Calculated properties

With r²SCAN+rVV10, we obtain for HgBe₂Br₆ in C2/c an average QTAIM atomic volume of Hg of 23.8 Å^3, an average QTAIM atomic volume of Be of 2.1 Å^3 and an average QTAIM atomic volume of Br of 35.9 Å^3.
Calculations on Pd2CuAu in P4/mmm with r2SCAN meta-GGA yield an elastic modulus c11 of 220 GPa, an elastic modulus c12 of 130 GPa, an elastic modulus c13 of 164 GPa, an elastic modulus c33 of 187 GPa, an elastic modulus c44 of 79.7 GPa and an elastic modulus c66 of 48.1 GPa.
With r2SCAN meta-GGA, we obtain for LaNi2Si2 in P4/nmm an ε_2 at 3 eV excluding the intraband (Drude) term of 11 and an ε_2 at 5 eV excluding the intraband (Drude) term of 10.
With r2SCAN meta-GGA, we obtain for NbCoRuAl in F-43m a R(450 nm) of 57 %, a R(550 nm) of 50 %, a R(633 nm) of 46 % and a R(650 nm) of 46 %.
With r²SCAN+U+rVV10 shifted to the HSE06 gap, we obtain for TlVSbI₆ in P312 a refractive index perpendicular to the c axis at 589 nm of 2.73 and a refractive index along the c axis at 589 nm of 2.66.
Calculations on C₁₂H₂₄MgO₂ in P-1 with r²SCAN+rVV10 yield a H 1s orbital occupancy per atom of 0.7, a mean energy of the filled hydrogen 1s states measured from the valence band edge of -6.40 eV, a C 2p orbital occupancy per atom of 3.0, a mean energy of the filled carbon 2p states measured from the valence band edge of -5.92 eV, an O 2p orbital occupancy per atom of 4.4 and a mean energy of the filled oxygen 2p states measured from the valence band edge of -6.16 eV.
Calculations on Mg6NiIn2 in P-62m with r2SCAN meta-GGA yield an unscreened plasma energy of the conduction electrons of 5.32 eV, a smallest principal Drude plasma energy ħω_p of 5.10 eV, a lowest plasmon energy ħω_pl of 11.58 eV, a −Re(ε)/Im(ε) at a wavelength of 633 nm of 0.66, a solar absorptance α_s (opaque) of 25 % and a VLT (10 nm film) of 14 %.
With r²SCAN+rVV10, we obtain for BaInAs in Pnma an elastic modulus c11 of 66.0 GPa, an elastic modulus c12 of 23.3 GPa, an elastic modulus c13 of 20.8 GPa, an elastic modulus c22 of 76.4 GPa, an elastic modulus c23 of 31.1 GPa and an elastic modulus c33 of 72.5 GPa.